{"formula": "cubic AlSb", "case": "Cr interstitial (Crᵢ)", "xc": "r²SCAN+rVV10 with HSE06 band edges", "remark": "a lower state may be missing; the guest may have taken a host atom's site; spin-orbit coupling matters here, and is left out; less sure for a partly filled d or f shell", "transition level above valence band (+1/-1) [eV]": 1.57, "transition level below conduction band (+1/-1) [eV]": 0.19}
{"formula": "4H-CSi", "case": "Pd replacing Si (PdSi), at the 2b Wyckoff position with 4 C nearest neighbours, average distance 1.89 Å", "xc": "DD-RSH-CAM", "remark": "less sure for a partly filled d or f shell", "transition level above valence band (+2/+1) [eV]": 0.51, "transition level below conduction band (+2/+1) [eV]": 2.82, "transition level above valence band (+1/0) [eV]": 1.08, "transition level below conduction band (+1/0) [eV]": 2.26, "transition level above valence band (0/-1) [eV]": 1.60, "transition level below conduction band (0/-1) [eV]": 1.74}